* cubic Be$_{4}$Se$_{3}$O (P$\bar{4}$3m): r2SCANh computed bandgap energy 2.6 eV
* cubic In$_{4}$PBi$_{3}$ (P$\bar{4}$3m): PET-OMat-S (machine-learned potential) minimum optical phonon frequency ω$_{min}$ at the Γ point (imaginary modes negative) 23.26 cm-1
* monoclinic In$_{2}$SSe$_{2}$ (Cc): DFT (r2SCAN) nearest-neighbor distance averaged over all atoms 2.495 Å, length of lattice vector a 12.27 Å, unit-cell parameter b 7.079 Å, lattice parameter c 7.872 Å, conventional unit cell angle β 121.3 degrees, mean distance d$_{avg}$ of the 4 nearest atoms from the In site 2.581 Å
* trigonal CsTlTe (P3m1): AK13 average high-frequency dielectric constant 5.065, directionally averaged long-wavelength refractive index 2.251
* Au2Ga2Sn (P-3m1): r2SCAN+rVV10 cell volume per atom 21 A^3/atom
* monoclinic WTi$_{4}$ (C2/m), using the WMo$_{4}$ cell parameters: vdW-DF2 computed bandgap energy 0.0 eV
* wurtzite ZnO (P63mc): hybrid DFT (HSE06) computed bandgap energy 2.5 eV; vs experiment: band gap = 3.2 eV (wurtzite)
* orthorhombic PtNO$_{2}$F$_{6}$ (Cmmm): DFT (r2SCAN) net magnetic moment μ 0.1 Bohr magnetons per atom
* triclinic ordered Hf$_{0.5}$Ti$_{0.5}$Ta$_{4}$Mo (P$\bar{1}$): PET-MAD-S 1.6 (machine-learned potential) E$_{f}$ 0.0 eV/atom
* rock-salt silver monoiodide: DFT (r2SCAN) length of lattice vector a 6.126 Å, mass density 6.783 g/cm3, nearest-neighbor distance averaged over all atoms 3.063 Å, average distance between I and its 6 nearest neighbours 3.063 Å; vs experiment: AgI (iodargyrite, P63mc): density = 5.69 g/cm³
* rhombohedral Ba$_{2}$CoGa (R3m): PBEsol+SOC DOS within ~0.2 eV of E$_{F}$ 1.216 states/eV per atom
* wurtzite CdSe (P63mc), +0.5% biaxial strain in the (10-10) plane: PBEsol+D3(BJ) E(ε) − E(0) 0.274 meV atom⁻¹, direction-averaged in-plane stress σ$_{ip}$ (positive for tension) 0.340 GPa